Task: estimate the TASK on r²SCAN geometries result for zinc-blende SiC (3C, F-43m) with 6.25% Bi substitution on the Si sublattice (3.0×10²¹ dopants/cm³) (periodically doped with neutral impurities, r2SCAN cell parameters from before doping, excluding SOC) (remark: not checked against measurements).
Answer: valence-band shift ΔEv relative to the undoped crystal, aligned at the host cores -0.118 eV, unfolded spectral weight of the valence band maximum 91 %, projection of the VBM state onto Bi 3.3 %, CBM shift upon doping, with host-core alignment -0.113 eV, unfolded spectral weight of the conduction band minimum 93 % and proportion of the CBM wavefunction residing on Bi 9.4 %

Q: What does HSE06 on r²SCAN+rVV10 geometries give for As-doped 2H-MoSe₂ (P63/mmc) with 2.08% of Se sites substituted (6.7×10²⁰ cm⁻³) (periodically doped bulk layered solid, neutral dopants, cell held at the pristine r2SCAN+rVV10 size and shape, no spin-orbit interaction) (remark: not checked against measurements)?
A: The valence-band shift ΔEv relative to the undoped crystal, aligned at the host cores is 0.131 eV, the unfolded spectral weight of the valence band maximum is 93 %, the projection of the VBM state onto As is 3.4 %, the CBM shift upon doping, with host-core alignment is 0.031 eV, the unfolded spectral weight of the conduction band minimum is 99 % and the proportion of the CBM wavefunction residing on As is 0.1 %.

Q: What does LAK on r²SCAN geometries give for β-Ga₂O₃ (C2/m) containing Ge_Ga defects at 6.3×10²⁰ cm⁻³ (1.67% of all Ga sites) (neutral dopant in a periodic supercell, site coordinated by 4 O, undoped r2SCAN lattice parameters, Cs site symmetry, without SOC) (remark: not checked against measurements; another form is close in energy, and other methods may prefer it)?
A: The valence-band shift ΔEv relative to the undoped crystal, aligned at the host cores is -0.022 eV, the unfolded spectral weight of the valence band maximum is 98 %, the projection of the VBM state onto Ge is 0.0 %, the CBM shift upon doping, with host-core alignment is -0.068 eV, the unfolded spectral weight of the conduction band minimum is 99 % and the proportion of the CBM wavefunction residing on Ge is 1.7 %.

Q: What does HSE06 on r²SCAN geometries give for 4H-SiC (P63mc) with Sn on 6.25% of the Si sites (3.0×10²¹ cm⁻³) (periodic array of neutral dopants, site beside 4 C (hexagonal), at the undoped r2SCAN lattice, site symmetry 3m, no spin-orbit coupling) (remark: not checked against measurements; another form is close in energy, and other methods may prefer it)?
A: The valence-band shift ΔEv relative to the undoped crystal, aligned at the host cores is 0.142 eV, the unfolded spectral weight of the valence band maximum is 75 %, the projection of the VBM state onto Sn is 11 %, the CBM shift upon doping, with host-core alignment is 0.078 eV, the unfolded spectral weight of the conduction band minimum is 95 % and the proportion of the CBM wavefunction residing on Sn is 4.6 %.

Q: What does LAK on r²SCAN geometries give for SnO₂:As (P42/mnm, 4.17% of the Sn sublattice, [As] = 1.1×10²¹ cm⁻³) (periodically doped with neutral impurities, r2SCAN cell parameters from before doping, excluding SOC) (remark: not checked against measurements)?
A: The valence-band shift ΔEv relative to the undoped crystal, aligned at the host cores is 0.007 eV, the unfolded spectral weight of the valence band maximum is 99 %, the projection of the VBM state onto As is 0.0 %, the CBM shift upon doping, with host-core alignment is -0.348 eV, the unfolded spectral weight of the conduction band minimum is 90 % and the proportion of the CBM wavefunction residing on As is 7.0 %.

Task: estimate the LAK on r²SCAN geometries result for zinc-blende SiC (3C, F-43m) with 3.7% N substitution on the C sublattice (1.8×10²¹ dopants/cm³) (periodically doped with neutral impurities, r2SCAN cell parameters from before doping, excluding SOC) (remark: not checked against measurements).
Answer: valence-band shift ΔEv relative to the undoped crystal, aligned at the host cores -0.074 eV, unfolded spectral weight of the valence band maximum 96 %, projection of the VBM state onto N 0.9 %, CBM shift upon doping, with host-core alignment -0.122 eV, unfolded spectral weight of the conduction band minimum 99 % and proportion of the CBM wavefunction residing on N 1.6 %

Task: estimate the HSE06 on r²SCAN geometries result for Si (Fd-3m) with Sn on 0.781% of the Si sites (3.9×10²⁰ cm⁻³) (periodic array of neutral dopants, at the undoped r2SCAN lattice, no spin-orbit coupling) (remark: not checked against measurements).
Answer: valence-band shift ΔEv relative to the undoped crystal, aligned at the host cores 0.022 eV, unfolded spectral weight of the valence band maximum 98 %, projection of the VBM state onto Sn 2.7 %, CBM shift upon doping, with host-core alignment 0.000 eV, unfolded spectral weight of the conduction band minimum 99 % and proportion of the CBM wavefunction residing on Sn 1.1 %

Q: What does TASK on r²SCAN geometries give for heavily doped Si (Fd-3m) with B substituting for 0.463% of the host atoms (2.3×10²⁰ cm⁻³) (periodically doped with neutral impurities, r2SCAN cell parameters from before doping, excluding SOC) (remark: not checked against measurements)?
A: The valence-band shift ΔEv relative to the undoped crystal, aligned at the host cores is 0.034 eV, the unfolded spectral weight of the valence band maximum is 99 %, the projection of the VBM state onto B is 0.9 %, the CBM shift upon doping, with host-core alignment is 0.023 eV, the unfolded spectral weight of the conduction band minimum is 100 % and the proportion of the CBM wavefunction residing on B is 0.1 %.

Q: What does TASK on r²SCAN geometries give for ZnO (space group P6_3mc) doped with 8.8×10²⁰ cm⁻³ of F replacing 2.08% of the O atoms (periodically doped with neutral impurities, r2SCAN cell parameters from before doping, excluding SOC) (remark: not checked against measurements)?
A: The valence-band shift ΔEv relative to the undoped crystal, aligned at the host cores is -0.018 eV, the unfolded spectral weight of the valence band maximum is 94 %, the projection of the VBM state onto F is 0.1 %, the CBM shift upon doping, with host-core alignment is -0.085 eV, the unfolded spectral weight of the conduction band minimum is 99 % and the proportion of the CBM wavefunction residing on F is 0.5 %.

Task: estimate the TASK on r²SCAN+rVV10 geometries result for 2H-phase MoTe₂ (P63/mmc) with 12.5% substitution of Ta for Mo (dopant density 1.6×10²¹ cm⁻³) (periodically doped bulk layered solid, neutral dopants, cell held at the pristine r2SCAN+rVV10 size and shape, no spin-orbit interaction) (remark: not checked against measurements).
Answer: valence-band shift ΔEv relative to the undoped crystal, aligned at the host cores 0.151 eV, unfolded spectral weight of the valence band maximum 91 %, projection of the VBM state onto Ta 8.3 %, difference in valence band edge energy between spin channels (minority minus majority) 0.046 eV, CBM shift upon doping, with host-core alignment 0.084 eV and unfolded spectral weight of the conduction band minimum 91 %

Q: What does r²SCAN on r²SCAN+rVV10 geometries give for Nb-doped 2H-WSe₂ (P63/mmc) with 2% of W sites substituted (3.2×10²⁰ cm⁻³) (periodically doped bulk layered solid, neutral dopants, cell held at the pristine r2SCAN+rVV10 size and shape, no spin-orbit interaction) (remark: not checked against measurements)?
A: The valence-band shift ΔEv relative to the undoped crystal, aligned at the host cores is 0.040 eV, the unfolded spectral weight of the valence band maximum is 97 %, the projection of the VBM state onto Nb is 2.7 %, the CBM shift upon doping, with host-core alignment is 0.017 eV, the unfolded spectral weight of the conduction band minimum is 99 % and the proportion of the CBM wavefunction residing on Nb is 0.5 %.

Task: estimate the r2SCAN meta-GGA result for zinc-blende SiC (3C, F-43m) with 6.25% P substitution on the C sublattice (3.0×10²¹ dopants/cm³) (periodically doped with neutral impurities, r2SCAN cell parameters from before doping, excluding SOC) (remark: not checked against measurements).
Answer: valence-band shift ΔEv relative to the undoped crystal, aligned at the host cores 0.007 eV, unfolded spectral weight of the valence band maximum 94 %, projection of the VBM state onto P 9.6 %, CBM shift upon doping, with host-core alignment -0.204 eV, unfolded spectral weight of the conduction band minimum 99 % and proportion of the CBM wavefunction residing on P 5.3 %

Q: What does LAK on r²SCAN geometries give for Si₃Ge (P-4m2) containing 1.5×10²¹ cm⁻³ of substitutional P_Ge (12.5% of the Ge sublattice) (atomically ordered alloy, neutral dopants on a regular lattice, r2SCAN cell of the dopant-free crystal, SOC off) (remark: not checked against measurements)?
A: The valence-band shift ΔEv relative to the undoped crystal, aligned at the host cores is -0.119 eV, the unfolded spectral weight of the valence band maximum is 96 %, the projection of the VBM state onto P is 2.2 %, the CBM shift upon doping, with host-core alignment is -0.144 eV, the unfolded spectral weight of the conduction band minimum is 96 % and the proportion of the CBM wavefunction residing on P is 8.7 %.

Q: What does r2SCAN meta-GGA give for B-doped SiGe (F-43m, 2.2×10²⁰ cm⁻³, 0.926% of Si sites substituted) (atomically ordered alloy, neutral dopants on a regular lattice, r2SCAN cell of the dopant-free crystal, SOC off) (remark: not checked against measurements)?
A: The valence-band shift ΔEv relative to the undoped crystal, aligned at the host cores is 0.026 eV, the unfolded spectral weight of the valence band maximum is 100 %, the projection of the VBM state onto B is 0.7 %, the CBM shift upon doping, with host-core alignment is 0.018 eV, the unfolded spectral weight of the conduction band minimum is 100 % and the proportion of the CBM wavefunction residing on B is 0.2 %.

Task: estimate the r2SCAN meta-GGA result for β-phase Ga₂O₃ (C2/m) at a doping level of 3.2×10²¹ cm⁻³ (Ta substituting for 8.33% of the Ga atoms) (charge-neutral periodic doping, site bonded to 6 oxygen atoms, cell fixed to the undoped r2SCAN lattice, no spin-orbit interaction) (remark: not checked against measurements; dopant states pin the Fermi level, so the carrier count is an estimate).
Answer: valence-band shift ΔEv relative to the undoped crystal, aligned at the host cores -0.157 eV, unfolded spectral weight of the valence band maximum 92 %, projection of the VBM state onto Ta 0.2 %, difference in valence band edge energy between spin channels (minority minus majority) 0.006 eV, CBM shift upon doping, with host-core alignment 0.048 eV and unfolded spectral weight of the conduction band minimum 84 %

Q: What does LAK on r²SCAN geometries give for 4H-SiC (P63mc) with P on 1.56% of the Si sites (7.6×10²⁰ cm⁻³) (periodic array of neutral dopants, site beside 4 C (quasi-cubic), at the undoped r2SCAN lattice, site symmetry 3m, no spin-orbit coupling) (remark: not checked against measurements; another form is close in energy, and other methods may prefer it)?
A: The valence-band shift ΔEv relative to the undoped crystal, aligned at the host cores is -0.022 eV, the unfolded spectral weight of the valence band maximum is 98 %, the projection of the VBM state onto P is 0.3 %, the CBM shift upon doping, with host-core alignment is -0.059 eV, the unfolded spectral weight of the conduction band minimum is 95 % and the proportion of the CBM wavefunction residing on P is 3.2 %.

Task: estimate the LAK on r²SCAN geometries result for 1.5×10²¹ cm⁻³ B-doped Si₃Ge (P-4m2 host, Ge-site dopant fraction 12.5%) (atomically ordered alloy, neutral dopants on a regular lattice, r2SCAN cell of the dopant-free crystal, SOC off) (remark: not checked against measurements).
Answer: valence-band shift ΔEv relative to the undoped crystal, aligned at the host cores 0.125 eV, unfolded spectral weight of the valence band maximum 98 %, projection of the VBM state onto B 3.8 %, CBM shift upon doping, with host-core alignment 0.131 eV, unfolded spectral weight of the conduction band minimum 83 % and proportion of the CBM wavefunction residing on B 0.9 %

Task: estimate the TASK on r²SCAN geometries result for P-substituted 4H-SiC (P63mc, 2.78% of Si atoms replaced, dopant density 1.3×10²¹ cm⁻³) (charge-neutral periodic doping, quasicubic site bonded to 4 carbon atoms, cell fixed to the undoped r2SCAN lattice, dopant site symmetry 3m, no spin-orbit interaction) (remark: not checked against measurements; another form is close in energy, and other methods may prefer it).
Answer: valence-band shift ΔEv relative to the undoped crystal, aligned at the host cores -0.042 eV, unfolded spectral weight of the valence band maximum 98 %, projection of the VBM state onto P 0.6 %, CBM shift upon doping, with host-core alignment -0.088 eV, unfolded spectral weight of the conduction band minimum 99 % and proportion of the CBM wavefunction residing on P 5.0 %

Task: estimate the TASK on r²SCAN geometries result for Ge-doped GaAs (F-43m, 6.9×10²⁰ cm⁻³, 3.12% of Ga sites substituted) (periodically doped with neutral impurities, r2SCAN cell parameters from before doping, excluding SOC) (remark: not checked against measurements; its carriers are neither clearly free nor bound).
Answer: valence-band shift ΔEv relative to the undoped crystal, aligned at the host cores -0.035 eV, unfolded spectral weight of the valence band maximum 100 % and projection of the VBM state onto Ge 0.5 %

Task: estimate the HSE06 on r²SCAN geometries result for SnO₂:S (P42/mnm, 3.12% of the O sublattice, [S] = 1.7×10²¹ cm⁻³) (periodic array of neutral dopants, at the undoped r2SCAN lattice, site symmetry m, no spin-orbit coupling) (remark: not checked against measurements; another form is close in energy, and other methods may prefer it).
Answer: valence-band shift ΔEv relative to the undoped crystal, aligned at the host cores -0.149 eV, unfolded spectral weight of the valence band maximum 76 %, projection of the VBM state onto S 3.8 %, CBM shift upon doping, with host-core alignment 0.162 eV, unfolded spectral weight of the conduction band minimum 96 % and proportion of the CBM wavefunction residing on S 2.3 %

Task: estimate the r2SCAN meta-GGA result for β-Ga₂O₃ (C2/m) containing Ce_Ga defects at 9.5×10²⁰ cm⁻³ (2.5% of all Ga sites) (charge-neutral periodic doping, site bonded to 6 oxygen atoms, cell fixed to the undoped r2SCAN lattice, no spin-orbit interaction) (remark: not checked against measurements; dopant states pin the Fermi level, so the carrier count is an estimate).
Answer: valence-band shift ΔEv relative to the undoped crystal, aligned at the host cores -0.011 eV, unfolded spectral weight of the valence band maximum 92 %, projection of the VBM state onto Ce 0.3 %, difference in valence band edge energy between spin channels (minority minus majority) 0.003 eV, CBM shift upon doping, with host-core alignment 0.097 eV and unfolded spectral weight of the conduction band minimum 94 %

Q: What does LAK on r²SCAN geometries give for SnO2 (P42/mnm) with W on 6.25% of the Sn sites (1.7×10²¹ cm⁻³) (periodic array of neutral dopants, at the undoped r2SCAN lattice, no spin-orbit coupling) (remark: not checked against measurements; dopant states pin the Fermi level, so the carrier count is an estimate)?
A: The valence-band shift ΔEv relative to the undoped crystal, aligned at the host cores is -0.019 eV, the unfolded spectral weight of the valence band maximum is 100 %, the projection of the VBM state onto W is 0.0 %, the difference in valence band edge energy between spin channels (minority minus majority) is 0.006 eV, the CBM shift upon doping, with host-core alignment is 0.162 eV and the unfolded spectral weight of the conduction band minimum is 91 %.

Task: estimate the r²SCAN on r²SCAN+rVV10 geometries result for 2H-phase WS₂ (P63/mmc) with 12.5% substitution of Ta for W (dopant density 2.3×10²¹ cm⁻³) (periodically doped bulk layered solid, neutral dopants, cell held at the pristine r2SCAN+rVV10 size and shape, no spin-orbit interaction) (remark: not checked against measurements).
Answer: valence-band shift ΔEv relative to the undoped crystal, aligned at the host cores 0.237 eV, unfolded spectral weight of the valence band maximum 93 %, projection of the VBM state onto Ta 10 %, CBM shift upon doping, with host-core alignment 0.108 eV, unfolded spectral weight of the conduction band minimum 92 % and proportion of the CBM wavefunction residing on Ta 1.9 %

Q: What does LAK on r²SCAN geometries give for rhombohedral InGaZnO₄ (R3m) with S substituting for 6.25% of the O (3.1×10²¹ dopants per cm³) (crystal with Ga and Zn in separate layers, periodic array of neutral dopants, site beside 1 Ga and 3 Zn, at the undoped r2SCAN lattice, site symmetry 3m, no spin-orbit coupling) (remark: not checked against measurements; another form is close in energy, and other methods may prefer it)?
A: The valence-band shift ΔEv relative to the undoped crystal, aligned at the host cores is 0.347 eV, the unfolded spectral weight of the valence band maximum is 64 %, the projection of the VBM state onto S is 26 %, the CBM shift upon doping, with host-core alignment is 0.193 eV, the unfolded spectral weight of the conduction band minimum is 94 % and the proportion of the CBM wavefunction residing on S is 2.4 %.